Calculated properties

| formula | case | functional | remark | result |
|---|---|---|---|---|
| W-site P at the symmetric tilt grain boundary with (103) boundary plane and [010] tilt axis in C11b WSi2 | 1 solute atom per 1.00 nm² | RPBE | not checked against measurements | Rice-Wang strengthening energy per solute atom (positive = strengthening, negative = embrittling), solute in its most stable site on either fracture surface -3.49 eV |
| titanium in fcc copper at the (111)/(-1-15)[1-10] asymmetric tilt boundary (Σ = 9) | 1 solute atom per 1.00 nm² | RPBE | only its sign in r2SCAN was checked against measurements | solute-induced change in the work of separation per solute atom in the Rice-Wang model, solute staying where cleavage leaves it (negative = embrittling) 0.64 eV |
| Cr at the Σ7 (21-30)[0001] symmetric tilt grain boundary in hcp Ru | one solute atom per 0.61 nm² | RPBE | only its sign in r2SCAN was checked against measurements; the host has moments that may be an artifact | solute-induced change in the work of separation per solute atom in the Rice-Wang model, solute staying where cleavage leaves it (negative = embrittling) -0.10 eV |
| Ge segregated at the Σ5 (310)[001] symmetric tilt grain boundary in bcc Mo | 1 solute atom per 0.78 nm² | PBEsol | only its sign in r2SCAN was checked against measurements | Rice-Wang strengthening energy per solute atom (positive = strengthening, negative = embrittling), solute in its most stable site on either fracture surface -1.51 eV |
| S substituting for Ni at the (011) twin boundary in MnP-type NiSi | one solute atom per 0.66 nm² | PBEsol | not checked against measurements | Rice-Wang strengthening energy per solute atom (positive = strengthening, negative = embrittling), solute in its most stable site on either fracture surface -3.32 eV |
| F interstitial at the coincidence-site-lattice interface between tetragonal MoSi2(110) and N-terminated TiN(111) | 0.71 nm² of interface per solute atom, surface cell ratio 4:9, relative rotation 0.1°, residual TiN strain 0.9% / 0.6% | r2SCAN | this method missed its lab check; an idealized interface, with no sites tried inside the TiN; the fracture surfaces are metastable | Rice-Wang ΔW_sep per solute, solute retained on the cleaved TiN surface (< 0 embrittling) -1.02 eV; areal change in work of separation caused by the solute (negative if embrittling), solute on the TiN fracture surface -0.23 J/m² |
| S_Ni substitutional defect at the NiAl(110)/Ru(0001) coincidence-lattice interface | 1 solute per 0.93 nm², 8:15 surface unit cell match, twist angle 30°, Ru strain -0.2% and -2.2% | RPBE | the same calculation in r2SCAN missed its lab check; an idealized interface, with no sites tried inside the Ru; the conductor would break within itself first | Rice-Wang ΔW_sep per solute, solute retained on the cleaved Ru surface (< 0 embrittling) -1.99 eV |
| Cl substituting for Ni at the coincidence interface of NiAl(110) with two sheets of graphene | solute density one per 1.04 nm², 9:20 coincidence cell, 30° rotation, graphene strained by 0.8% and -1.2% | r2SCAN+rVV10 | the same calculation in r2SCAN missed its lab check; an idealized interface, with no sites tried inside the graphene | Rice-Wang ΔW_sep per solute, solute retained on the cleaved NiAl surface (< 0 embrittling) -0.60 eV; areal change in work of separation caused by the solute (negative if embrittling), solute on the NiAl fracture surface -0.09 J/m² |
| Cu substituting for Al at the Σ5 (310)[001] symmetric tilt grain boundary in CsCl-type IrAl | one solute atom per 0.85 nm² | PBEsol | not checked against measurements | Rice-Wang strengthening energy per solute atom (positive = strengthening, negative = embrittling), solute in its most stable site on either fracture surface 0.75 eV |
| Ru(0001)/β-Si3N4(0001) CSL heterointerface containing H | 1.58 nm² of interface per solute atom, surface cell ratio 25:3, relative rotation 30°, residual Si3N4 strain 2.6% / 2.6% | RPBE | the same calculation in r2SCAN missed its lab check; an idealized interface, with no sites tried inside the Si3N4; includes a transfer of charge that parted faces wouldn't have | Rice-Wang ΔW_sep per solute, solute retained on the cleaved Si3N4 surface (< 0 embrittling) -0.63 eV |
| interstitial O at the coincidence interface of C54 TiSi2(001) with bcc Ta(110) | solute areal density 1/(1.18 nm²), lattice-matched with 6:15 surface cells at a relative rotation of 10.7°, Ta lattice strained 1.6% and 0.2%, lattice parameters ordered a < b < c | PBEsol | the same calculation in r2SCAN missed its lab check; an idealized interface, with no sites tried inside the Ta; the conductor would break within itself first | Rice-Wang ΔW_sep per solute, solute retained on the cleaved Ta surface (< 0 embrittling) -1.41 eV |
| Al at the Σ5 (310)[001] symmetric tilt grain boundary in fcc Rh | one solute atom per 0.91 nm² | r2SCAN | only its sign was checked against measurements | Rice-Wang strengthening energy per solute atom (positive = strengthening, negative = embrittling), solute in its most stable site on either fracture surface -0.24 eV; ΔW_sep (solute at its lowest-energy fracture-surface site) -0.04 J/m² |
| silicon at the coincidence-lattice interface of molybdenum (110) with the titanium-terminated (111) face of TiN | 0.98 nm² of interface per solute atom, surface cell ratio 14:13, relative rotation 0.8°, residual TiN strain 0.2% / -2.7% | RPBE | the same calculation in r2SCAN missed its lab check; an idealized interface, with no sites tried inside the TiN | Rice-Wang ΔW_sep per solute, solute retained on the cleaved TiN surface (< 0 embrittling) 0.40 eV |
| F interstitial at the coincidence-site-lattice interface between RuAl(110) and N-terminated TiN(111) | 1.64 nm² of interface per solute atom, surface cell ratio 13:21, relative rotation 11.3°, residual TiN strain 1.7% / -1.2% | r2SCAN | this method missed its lab check; an idealized interface, with no sites tried inside the TiN; a lower, rearranged form isn't counted; the host has moments that may be an artifact | Rice-Wang ΔW_sep per solute, solute retained on the cleaved TiN surface (< 0 embrittling) -3.11 eV; areal change in work of separation caused by the solute (negative if embrittling), solute on the TiN fracture surface -0.30 J/m² |
| Si-site Sb at the coherently matched interface of TiSi2(001) (C54 structure) with SiO2(0001) (α-quartz, O termination) | one solute atom per 0.59 nm², matched at 1:1 surface cells, rotated by 0.1°, SiO2 strained by -2.9% and -3.4%, with a the shortest axis and c the longest | PBEsol | the same calculation in r2SCAN missed its lab check; an idealized interface, with no sites tried inside the SiO2; the conductor would break within itself first; the fracture surfaces are metastable; the bare oxygen-rich face may have a lower form | Rice-Wang ΔW_sep per solute, solute retained on the cleaved TiSi2 surface (< 0 embrittling) -0.82 eV |
| P substituting for Al at the coincidence interface of Al3Sc(111) with Ta-terminated WC-type TaN(0001) | one solute atom per 0.87 nm², matched at 1:4 surface cells, rotated by 0°, TaN strained by -1.6% and -1.6% | r2SCAN | this method missed its lab check; an idealized interface, with no sites tried inside the TaN; the host has moments that may be an artifact; the conductor would break within itself first | Rice-Wang ΔW_sep per solute, solute retained on the cleaved Al3Sc surface (< 0 embrittling) -0.80 eV; areal change in work of separation caused by the solute (negative if embrittling), solute on the Al3Sc fracture surface -0.15 J/m² |
| As substituting for Si at the coincidence interface of tetragonal MoSi2(110) with β-Si3N4(0001) | 0.53 nm² of interface per solute atom, surface cell ratio 3:1, relative rotation 29.9°, residual Si3N4 strain 3.1% / 2.8% | r2SCAN | this method missed its lab check; an idealized interface, with no sites tried inside the Si3N4; the fracture surfaces are metastable | Rice-Wang ΔW_sep per solute, solute retained on the cleaved MoSi2 surface (< 0 embrittling) 0.12 eV; areal change in work of separation caused by the solute (negative if embrittling), solute on the MoSi2 fracture surface 0.04 J/m² |
| Ti→Al substitution (Ti in place of Al) at the Σ3 (111)[1-10] symmetric tilt GB in CsCl-structure RuAl | 1 solute atom per 0.62 nm² | r2SCAN | not checked against measurements; the fracture surfaces are metastable | Rice-Wang strengthening energy per solute atom (positive = strengthening, negative = embrittling), solute in its most stable site on either fracture surface -0.25 eV; ΔW_sep (solute at its lowest-energy fracture-surface site) -0.06 J/m²; segregation energy at the free surface for the solute in its preferred site on either fracture surface, zero at a substitutional site in bulk RuAl (negative = segregates) 0.01 eV |
| solute N at the Mo(110)/bcc-Ta(110) CSL heterointerface | 1 solute per 0.63 nm², 9:8 surface unit cell match, twist angle 19.5°, Ta strain 1.1% and 1.1% | PBEsol | the same calculation in r2SCAN missed its lab check; an idealized interface, with no sites tried inside the Ta; an atom of the conductor has entered the other material | Rice-Wang ΔW_sep per solute, solute retained on the cleaved Ta surface (< 0 embrittling) -1.66 eV |
| fcc Ir Σ5 (001) twist grain boundary containing P | 1 solute atom per 0.74 nm² | PBEsol | only its sign in r2SCAN was checked against measurements | Rice-Wang strengthening energy per solute atom (positive = strengthening, negative = embrittling), solute in its most stable site on either fracture surface -2.67 eV |
| O at the Mo/α-Al2O3 coincidence phase boundary, (110) plane of Mo against the Al-terminated (0001) plane of α-Al2O3 | 0.77 nm² of interface per solute atom, surface cell ratio 11:4, relative rotation 7.1°, residual Al2O3 strain 2.4% / -3.9% | PBEsol | the same calculation in r2SCAN missed its lab check; an idealized interface, with no sites tried inside the Al2O3; the cell's two interfaces act on each other across the thin layer | Rice-Wang ΔW_sep per solute, solute retained on the cleaved Al2O3 surface (< 0 embrittling) 4.69 eV |
| Al at the Cu(111)/Ta2N(0001) coincidence interface (trigonal Ta2N, Ta-terminated) | 0.72 nm² of interface per solute atom, surface cell ratio 13:9, relative rotation 13.9°, residual Ta2N strain -1.2% / -1.2% | r2SCAN | this method missed its lab check; an idealized interface, with no sites tried inside the Ta2N; the conductor would break within itself first | Rice-Wang ΔW_sep per solute, solute retained on the cleaved Cu surface (< 0 embrittling) -0.05 eV; areal change in interface separation energy caused by the solute, solute left on the Cu surface -0.01 J/m² |
| N at the Ir(111)/β-Si3N4(0001) coincidence interface | 1.60 nm² of interface per solute atom, surface cell ratio 25:3, relative rotation 30°, residual Si3N4 strain 3.2% / 3.2% | PBEsol | the same calculation in r2SCAN missed its lab check; an idealized interface, with no sites tried inside the Si3N4; includes a transfer of charge that parted faces wouldn't have | Rice-Wang ΔW_sep per solute, solute retained on the cleaved Si3N4 surface (< 0 embrittling) 0.83 eV |
| interfacial W in the Cu(111)/bcc-Ta(110) coincidence-lattice supercell | 1 solute per 0.78 nm², 14:10 surface unit cell match, twist angle 10.2°, Ta strain 3.1% and -2.7% | PBEsol | the same calculation in r2SCAN missed its lab check; an idealized interface, with no sites tried inside the Ta; the conductor would break within itself first | Rice-Wang ΔW_sep per solute, solute retained on the cleaved Cu surface (< 0 embrittling) 1.00 eV |
| hydrogen at the coincidence-lattice interface of iridium (111) with the tantalum-terminated (0001) face of WC-type TaN | 1.02 nm² of interface per solute atom, surface cell ratio 16:13, relative rotation 13.9°, residual TaN strain 2.7% / 2.7% | RPBE | the same calculation in r2SCAN missed its lab check; an idealized interface, with no sites tried inside the TaN; the conductor would break within itself first | Rice-Wang ΔW_sep per solute, solute retained on the cleaved Ir surface (< 0 embrittling) -0.34 eV |
| interstitial B at the Σ5 (210)[001] symmetric tilt grain boundary in L12 Al3Sc | one solute atom per 1.12 nm² | RPBE | not checked against measurements | Rice-Wang strengthening energy per solute atom (positive = strengthening, negative = embrittling), solute in its most stable site on either fracture surface -0.18 eV |
| C interstitial at the coincidence-lattice interface between RuAl(110) and Ti(0001) | 1 solute per 1.26 nm², 10:18 surface unit cell match, twist angle 5.3°, Ti strain -2.2% and -4.2% | RPBE | the same calculation in r2SCAN missed its lab check; an idealized interface, with no sites tried inside the Ti; a lower, rearranged form isn't counted; the conductor would break within itself first | Rice-Wang ΔW_sep per solute, solute retained on the cleaved Ti surface (< 0 embrittling) 0.02 eV |
| H at the coincidence interface of Cu(111) with N-terminated WC-type TaN(0001) | one solute atom per 0.66 nm², matched at 4:3 surface cells, rotated by 30°, TaN strained by -0.6% and -0.6% | RPBE | the same calculation in r2SCAN missed its lab check; an idealized interface, with no sites tried inside the TaN; the fracture surfaces are metastable | Rice-Wang ΔW_sep per solute, solute retained on the cleaved TaN surface (< 0 embrittling) -1.55 eV |
| Cl substituting for W at the coincidence interface of tetragonal WSi2(110) with Si-terminated 3C-SiC(111) | one solute atom per 0.71 nm², matched at 4:9 surface cells, rotated by 0.2°, SiC strained by -1.7% and -2.5% | RPBE | the same calculation in r2SCAN missed its lab check; an idealized interface, with no sites tried inside the SiC; includes a transfer of charge that parted faces wouldn't have | Rice-Wang ΔW_sep per solute, solute retained on the cleaved SiC surface (< 0 embrittling) -4.41 eV |
| N interstitial at the coincidence-lattice interface between Al3Sc(111) and Ru(0001) | 1 solute per 0.87 nm², 3:13 surface unit cell match, twist angle 16.1°, Ru strain 2.7% and 2.7% | RPBE | the same calculation in r2SCAN missed its lab check; an idealized interface, with no sites tried inside the Ru; the conductor would break within itself first | Rice-Wang ΔW_sep per solute, solute retained on the cleaved Al3Sc surface (< 0 embrittling) 0.00 eV |
| Cl-segregated Ru(0001)/3C-SiC(111) coincidence interface, Si-terminated | 0.76 nm² of interface per solute atom, surface cell ratio 4:3, relative rotation 30°, residual SiC strain 1.4% / 1.4% | RPBE | the same calculation in r2SCAN missed its lab check; an idealized interface, with no sites tried inside the SiC | Rice-Wang ΔW_sep per solute, solute retained on the cleaved Ru surface (< 0 embrittling) -4.21 eV |
| Si-site Ru at the symmetric tilt grain boundary with (112) boundary plane and [1-10] tilt axis in C11b MoSi2 | 1 solute atom per 0.82 nm² | r2SCAN | not checked against measurements | Rice-Wang strengthening energy per solute atom (positive = strengthening, negative = embrittling), solute in its most stable site on either fracture surface 0.04 eV; ΔW_sep (solute at its lowest-energy fracture-surface site) 0.01 J/m²; segregation energy at the free surface for the solute in its preferred site on either fracture surface, zero at a substitutional site in bulk MoSi2 (negative = segregates) -2.65 eV |